DFT results

Within a learned potential, on slabs that it relaxed and DFT didn't, ordered Sr$_{0.5}$Ca$_{3.5}$Pd in Fm$\bar{3}$m, no. 225 is found to have an area-weighted surface energy of the Wulff shape (MLIP-relaxed slabs, no DFT relaxation) of 0.59 J/m², a surface area share of the dominant form in the equilibrium morphology (slabs relaxed by ML potential, not DFT) of 50 %, an equilibrium morphology flatness from MLFF-optimised slabs without DFT re-optimisation of 1, an elongation of the Wulff polyhedron based on surface slabs relaxed by a machine-learned force field instead of DFT of 1 and a Wulff shape sphericity (MLIP-relaxed slabs, no DFT relaxation) of 0.95.
Within r2SCAN+rVV10, antimony arsenide (SbAs) in P6$_3$mc, no. 186 is found to have a ΔH$_f$ of 0.09 eV/atom.
Within r2SCAN meta-GGA, NaMg$_2$Au$_4$ in I4/mmm, no. 139 is found to have a mean atomic volume of 19.2 Å³/atom.
thallium(I) fluoride (TlF) in Pmmn, no. 59 was studied in r2SCAN+rVV10, where its frequency of the lowest Γ-point optical mode equals 59 cm-1, its wavenumber of the highest vibrational mode at the Brillouin zone center with TO–LO splitting equals 316 cm-1 and its minimum eigenvalue of the static dielectric tensor equals 9.18.
Within PBEsol, quasi-harmonic to first order, 2H-SiC in P63mc is found to have a direction-averaged linear CTE at 300 K from PBEsol of 2.4 10⁻⁶/K, a PBEsol mean coefficient of linear thermal expansion (CLTE) between 300 and 1000 K of 4.2 10⁻⁶/K, a PBEsol Grüneisen parameter γ at 300 K of 0.71 and a PBEsol temperature derivative of pressure at constant volume at 300 K of 1.55 MPa/K. Experiment gives SiC (phase not stated) a Grüneisen parameter of 0.76 (300 K). Experiment gives SiC (α, P63mc) a linear thermal expansion coefficient of 4.4 10⁻⁶/K (ceramic, 298 to 1273 K).
Within HSE06 hybrid DFT, YCuMgS$_3$ in Cmcm, no. 63 is found to have a calculated band-gap energy of 2.09 eV.
Within r2SCAN meta-GGA, Zr2SiN in P63/mmc is found to have an electrical resistivity due to phonon scattering at 300 K in the direction of highest conductivity, calculated with r²SCAN of 23.65 μΩ·cm, a resistivity ratio of the least conductive to the most conductive direction at the r2SCAN level of 1.89, an electrical resistivity due to phonon scattering at 77 K, calculated with Ziman's formula and the r2SCAN functional of 4.33 μΩ·cm, a temperature coefficient of resistivity (TCR) due to electron-phonon scattering at 300 K, calculated with r2SCAN of 0.379 % per K, a Drude mean free time of electrons at 300 K from the r2SCAN functional of 5.5 fs and an unscreened plasma frequency ω$_p$ from the r²SCAN functional of 5.63 eV.
PtSn$_2$ in Pnnm, no. 58 was studied in r2SCAN meta-GGA, where its ΔH$_f$ equals -0.41 eV/atom.